1. orthorhombic ordered ZnSe0.5Te0.5 (Pmn2_1): PBEsol hole mass (harmonic mean over directions) 0.213 m_e
2. ScInN2 (P3m1), 3 + 3 superlattice: r²SCAN hole mass (harmonic mean over directions) 0.594 m_e
3. orthorhombic AlAsGaP (Pmm2), (2,2) superlattice: PBE+D3 hole mass (harmonic mean over directions) 0.212 m_e
4. trigonal ordered Al0.5Ga0.5N (P-3m1), (2,2) superlattice: PBE hole mass (harmonic mean over directions) 0.630 m_e
5. WSeS (P-3m1), 2 + 2 superlattice: revPBE hole mass (harmonic mean over directions) 0.730 m_e
6. tetragonal AgCl2Na (P4/mmm), (1,1) superlattice: PBEsol hole mass (harmonic mean over directions) 0.646 m_e, shear modulus (Hill average) 13.22 GPa, Young's modulus (Hill average) 35.84 GPa, Poisson's ratio (Hill average) 0.355, longitudinal speed of sound in a polycrystal 3.823 km/s, transverse speed of sound in a polycrystal 1.811 km/s
7. YScO3 (P3m1), 1 + 1 superlattice: PBEsol hole mass (harmonic mean over directions) 0.871 m_e
8. trigonal Au3BrPRb (P3m1): AM05 (remark: doubtful: the gap is so narrow that the bands may be inverted) hole mass (harmonic mean over directions) 0.351 m_e
9. anatase-type O2Zr: PBEsol (remark: doubtful) hole mass (harmonic mean over directions) 1.186 m_e
10. tetragonal ordered Al0.5Ga0.5P (P-4m2), (1,1) superlattice: revPBE hole mass (harmonic mean over directions) 0.276 m_e
11. cristobalite-like GeSe2 (I-42d): PBEsol hole mass (harmonic mean over directions) 0.381 m_e
12. orthorhombic CdMgSSe (I2_12_12_1), (1,1) superlattice: revPBE hole mass (harmonic mean over directions) 0.487 m_e